{"compound": "PuNaGe2Br8", "space_group": "P-1, no. 2", "method": "r2SCAN+U", "energy above the convex hull [meV per atom]": 38, "ρ [g/cc]": 4.39}
{"compound": "Pt3SrGe", "space_group": "Cmcm, no. 63", "method": "r²SCAN", "remark": "metallic, and in good metals electrons carry most of the heat", "B/G": 4.19, "longitudinal sound velocity vL [km s⁻¹]": 3.73, "transverse elastic wave velocity vt [km s⁻¹]": 1.59, "Debye velocity [km s⁻¹]": 1.79, "Debye temperature [K]": 199, "amorphous limit of the lattice thermal conductivity [W/m·K]": 0.53}
{"compound": "Co4Fe", "space_group": "I4/mmm, no. 139", "method": "r²SCAN", "imaginary part of the dielectric constant due to interband transitions at 3 eV": 18, "imaginary part of the dielectric constant due to interband transitions at 5 eV": 4.3}
{"compound": "Ga2InPt3", "space_group": "P21/m, no. 11", "method": "r²SCAN", "imaginary part of the dielectric constant due to interband transitions at 0.5 eV": 50, "imaginary part of the dielectric constant due to interband transitions at 0.75 eV": 29, "imaginary part of the dielectric constant due to interband transitions at 1 eV": 28, "imaginary part of the dielectric constant due to interband transitions at 1.25 eV": 24, "imaginary part of the dielectric constant due to interband transitions at 1.5 eV": 19, "imaginary part of the dielectric constant due to interband transitions at 2 eV": 16}
{"compound": "C6H4BrClO", "space_group": "P21/c, no. 14", "method": "r2SCAN+rVV10", "b-axis hole mass mh,b [m₀]": 2.1, "hole effective mass at 8 degrees from the crystallographic c direction [m₀]": 4.3, "mh* (8° from a*) [m₀]": 35}
{"compound": "PbCdSnBr6", "space_group": "P42nm", "method": "r2SCAN+rVV10", "heat of formation [eV/atom]": -0.91}
{"compound": "YMgAuGa", "space_group": "F-43m", "method": "r²SCAN", "imaginary part of the dielectric constant due to interband transitions at 0.5 eV": 19, "imaginary part of the dielectric constant due to interband transitions at 0.75 eV": 27, "imaginary part of the dielectric constant due to interband transitions at 1 eV": 29, "imaginary part of the dielectric constant due to interband transitions at 1.25 eV": 27, "imaginary part of the dielectric constant due to interband transitions at 1.5 eV": 22, "imaginary part of the dielectric constant due to interband transitions at 2 eV": 23}
{"compound": "Ni5Sc4Sr", "space_group": "P4/mmm, no. 123", "method": "r²SCAN", "absorption cross section per unit volume of a small sphere in water from 400 to 700 nm [μm²/μm³]": 23, "absorption cross section per unit volume of a small sphere in water from 700 to 1350 nm [μm²/μm³]": 7.2}